At the ωB97X-D3(BJ) level, gaseous 1,4-C6H4F2 (name: 1,4-difluorobenzene) shows a Hirshfeld charge q(F) per atom of -0.07 e, a Hirshfeld charge on each C atom that bears no H of 0.05 e and a Hirshfeld (stockholder) charge of each CH group of 0.01 e.

According to ωB97X-D3(BJ), gaseous C2F4⁻ (doublet, anion of: tetrafluoroethylene) (remark: the ion is at best metastable) has a Hirshfeld charge q(F) per atom of -0.17 e, a Hirshfeld charge q(C) per atom of -0.15 e, a spin population (Hirshfeld) of each fluorine atom of 0.05 and a spin population (Hirshfeld) of each carbon atom of 0.40.

According to ωB97X-D3(BJ), gaseous CF3NO (name: trifluoronitrosomethane) has a Hirshfeld charge q(F) per atom of -0.07 e, a Hirshfeld partial charge on carbon of 0.24 e, a Hirshfeld partial charge on nitrogen of 0.02 e and a Hirshfeld partial charge on oxygen of -0.06 e.

At the ωB97X-D3(BJ) level, gaseous N2F2⁻ (doublet, in loosely held pieces, anion of: difluorodiazene) shows a Hirshfeld charge q(F) per atom of -0.43 e, a Hirshfeld charge q(N) per atom of -0.07 e, a spin population (Hirshfeld) of each fluorine atom of 0.45 and a spin population (Hirshfeld) of each nitrogen atom of 0.05.

At the ωB97X-D3(BJ) level, gaseous N2F2 (name: difluorodiazene) shows a Hirshfeld charge q(F) per atom of -0.04 e and a Hirshfeld charge q(N) per atom of 0.04 e.

At the ωB97X-D3(BJ) level, gaseous C2F6⁺ (doublet, cation of: hexafluoroethane) shows a Hirshfeld charge q(F) per atom of 0.06 e, a Hirshfeld charge q(C) per atom of 0.33 e, a spin population (Hirshfeld) of each fluorine atom of 0.09 and a spin population (Hirshfeld) of each carbon atom of 0.24.

At the ωB97X-D3(BJ) level, gaseous CF2=C=CF2 (name: tetrafluoroallene) shows a Hirshfeld charge q(F) per atom of -0.04 e, a lowest C Hirshfeld atomic charge of -0.17 e and a most positive carbon Hirshfeld atomic charge of 0.17 e.

At the ωB97X-D3(BJ) level, gaseous CHF2CH2⁺ (singlet, rearranged, cation of: 2,2-difluoroethyl radical) shows a Hirshfeld charge q(F) per atom of 0.11 e.

According to ωB97X-D3(BJ), gaseous PhCF3⁺ (doublet, cation of: trifluoromethylbenzene) has a Hirshfeld charge q(F) per atom of -0.06 e, a lowest charge from Hirshfeld population analysis on any C site without bonds to H of 0.01 e, a max q_Hirshfeld(C not bonded to H) of 0.25 e, a lowest net Hirshfeld charge on any CH fragment of 0.14 e, a highest q_Hirshfeld among the CH groups of 0.24 e and a spin population (Hirshfeld) of each fluorine atom of 0.00.